Calculated properties

surface formed by adsorbing 10.6 H per nm² on clean NiSi(010) (Miller indices in the Pnma cell whose shortest axis is b), 1.13 nm² surface cell
functional: rev-vdW-DF2//r2SCAN+rVV10
remark: a rebuilt layer, which a real surface needn't reach; the starting surface has a lower form
φ: 4.93 eV
work function change upon surface modification: 0.06 eV